gaseous Ru(allyl)(CO)2, name: (allyl)dicarbonylruthenium | ωB97M-V without VV10//ωB97X-D3(BJ) | dipole moment: 2.14 D